First-principles data

| Compound | Symmetry | System | Theory | Remark | Result |
|---|---|---|---|---|---|
| Y2ZrN3 | P-3m1 | at 4 GPa | HSE | without LO-TO splitting | highest-frequency Γ mode without LO–TO splitting 534 cm^-1 |
| ScI3 (scandium(III) iodide) | R-3, No. 148 | +3% biaxial strain in the (0001) plane, other dimensions held | PET-OMat-S+D3(BJ) (machine-learned potential) | - | strain energy 8.784 meV/atom; average in-plane stress (tensile positive) 1.130 GPa |